## CaZn₃Te₄ in Pm, No. 6
MACE-MPA-0 (machine-learned potential) results
volume: 33.3 Å³/atom